- CH3Cl adsorbed on Si/Ti-terminated Ti5Si3(0001): rev-vdW-DF2 (remark: this method missed its lab check on binding energies; the program warned about an electronic state; some starts fell apart, so it may be short-lived) adsorption Gibbs free energy ΔG$_{ads}$(T, p) at T = 200 °C and p = 10 Pa, harmonic approximation 0.34 eV, adsorption Gibbs free energy ΔG$_{ads}$(T, p) at T = 300 °C and p = 10 Pa, harmonic approximation 0.56 eV, adsorption Gibbs free energy ΔG$_{ads}$(T, p) at T = 400 °C and p = 10 Pa, harmonic approximation 0.78 eV
- WOCl$_{4}$* on Si-terminated t-WSi$_{2}$(112): RPBE//rev-vdW-DF2 (remark: the same calculation in rev-vdW-DF2 missed its lab check on binding energies; some starts fell apart, so it may be short-lived) adsorption Gibbs free energy ΔG$_{ads}$(T, p) at T = 200 °C and p = 10 Pa, harmonic approximation 0.54 eV, adsorption Gibbs free energy ΔG$_{ads}$(T, p) at T = 300 °C and p = 10 Pa, harmonic approximation 0.82 eV, adsorption Gibbs free energy ΔG$_{ads}$(T, p) at T = 400 °C and p = 10 Pa, harmonic approximation 1.09 eV
- O$_{2}$/TiN(100) with mixed N/Ti termination: r2SCAN+rVV10//rev-vdW-DF2 (remark: the same calculation in rev-vdW-DF2 missed its lab check on binding energies) adsorption Gibbs free energy ΔG$_{ads}$(T, p) at T = 200 °C and p = 10 Pa, harmonic approximation -1.95 eV, adsorption Gibbs free energy ΔG$_{ads}$(T, p) at T = 300 °C and p = 10 Pa, harmonic approximation -1.69 eV, adsorption Gibbs free energy ΔG$_{ads}$(T, p) at T = 400 °C and p = 10 Pa, harmonic approximation -1.44 eV
- SiI2 adsorbed on Si-terminated C54-TiSi2(111): optB88-vdW//rev-vdW-DF2 (remark: the same calculation in rev-vdW-DF2 missed its lab check on binding energies; some starts fell apart, so it may be short-lived) adsorption Gibbs free energy ΔG$_{ads}$(T, p) at T = 200 °C and p = 10 Pa, harmonic approximation -0.81 eV, adsorption Gibbs free energy ΔG$_{ads}$(T, p) at T = 300 °C and p = 10 Pa, harmonic approximation -0.54 eV, adsorption Gibbs free energy ΔG$_{ads}$(T, p) at T = 400 °C and p = 10 Pa, harmonic approximation -0.27 eV
- MoO2 adsorbed on Mo(111): rev-vdW-DF2 (remark: this method missed its lab check on binding energies) adsorption Gibbs free energy ΔG$_{ads}$(T, p) at T = 200 °C and p = 10 Pa, harmonic approximation -5.92 eV, adsorption Gibbs free energy ΔG$_{ads}$(T, p) at T = 300 °C and p = 10 Pa, harmonic approximation -5.63 eV, adsorption Gibbs free energy ΔG$_{ads}$(T, p) at T = 400 °C and p = 10 Pa, harmonic approximation -5.34 eV
- SiH$_{3}$CH$_{2}$CHCH$_{2}$ adsorbate on PtSi(011) with Si termination, indexed with axes b < a < c: RPBE//rev-vdW-DF2 (remark: the same calculation in rev-vdW-DF2 missed its lab check on binding energies) adsorption Gibbs free energy ΔG$_{ads}$(T, p) at T = 200 °C and p = 10 Pa, harmonic approximation 0.61 eV, adsorption Gibbs free energy ΔG$_{ads}$(T, p) at T = 300 °C and p = 10 Pa, harmonic approximation 0.90 eV, adsorption Gibbs free energy ΔG$_{ads}$(T, p) at T = 400 °C and p = 10 Pa, harmonic approximation 1.18 eV
- N$_{2}$* on Si-terminated t-MoSi$_{2}$(112): r2SCAN+rVV10//rev-vdW-DF2 (remark: the same calculation in rev-vdW-DF2 missed its lab check on binding energies) adsorption Gibbs free energy ΔG$_{ads}$(T, p) at T = 200 °C and p = 10 Pa, harmonic approximation 0.74 eV, adsorption Gibbs free energy ΔG$_{ads}$(T, p) at T = 300 °C and p = 10 Pa, harmonic approximation 0.91 eV, adsorption Gibbs free energy ΔG$_{ads}$(T, p) at T = 400 °C and p = 10 Pa, harmonic approximation 1.08 eV
- CO adsorbed on Ru(0001): RPBE//rev-vdW-DF2 (remark: the same calculation in rev-vdW-DF2 missed its lab check on binding energies) adsorption Gibbs free energy ΔG$_{ads}$(T, p) at T = 200 °C and p = 10 Pa, harmonic approximation -0.51 eV, adsorption Gibbs free energy ΔG$_{ads}$(T, p) at T = 300 °C and p = 10 Pa, harmonic approximation -0.28 eV, adsorption Gibbs free energy ΔG$_{ads}$(T, p) at T = 400 °C and p = 10 Pa, harmonic approximation -0.06 eV
- CH3CCH adsorbed on Rh(211): rev-vdW-DF2 (remark: this method missed its lab check on binding energies) adsorption Gibbs free energy ΔG$_{ads}$(T, p) at T = 200 °C and p = 10 Pa, harmonic approximation -1.78 eV, adsorption Gibbs free energy ΔG$_{ads}$(T, p) at T = 300 °C and p = 10 Pa, harmonic approximation -1.51 eV, adsorption Gibbs free energy ΔG$_{ads}$(T, p) at T = 400 °C and p = 10 Pa, harmonic approximation -1.24 eV
- SiH(CH$_{3}$)$_{3}$ adsorbed on the Ir(111) surface: rev-vdW-DF2 (remark: this method missed its lab check on binding energies) adsorption Gibbs free energy ΔG$_{ads}$(T, p) at T = 200 °C and p = 10 Pa, harmonic approximation 0.62 eV, adsorption Gibbs free energy ΔG$_{ads}$(T, p) at T = 300 °C and p = 10 Pa, harmonic approximation 0.84 eV, adsorption Gibbs free energy ΔG$_{ads}$(T, p) at T = 400 °C and p = 10 Pa, harmonic approximation 1.05 eV
- SiH3Cl adsorbed on Ru/Si-terminated CsCl-type RuSi(110): RPBE//rev-vdW-DF2 (remark: the same calculation in rev-vdW-DF2 missed its lab check on binding energies; some starts fell apart, so it may be short-lived) adsorption Gibbs free energy ΔG$_{ads}$(T, p) at T = 200 °C and p = 10 Pa, harmonic approximation 0.27 eV, adsorption Gibbs free energy ΔG$_{ads}$(T, p) at T = 300 °C and p = 10 Pa, harmonic approximation 0.52 eV, adsorption Gibbs free energy ΔG$_{ads}$(T, p) at T = 400 °C and p = 10 Pa, harmonic approximation 0.77 eV
- SiHCl$_{3}$ adsorbed on the Co(0001) surface: optB88-vdW//rev-vdW-DF2 (remark: the same calculation in rev-vdW-DF2 missed its lab check on binding energies; some starts fell apart, so it may be short-lived) adsorption Gibbs free energy ΔG$_{ads}$(T, p) at T = 200 °C and p = 10 Pa, harmonic approximation 0.65 eV, adsorption Gibbs free energy ΔG$_{ads}$(T, p) at T = 300 °C and p = 10 Pa, harmonic approximation 0.89 eV, adsorption Gibbs free energy ΔG$_{ads}$(T, p) at T = 400 °C and p = 10 Pa, harmonic approximation 1.11 eV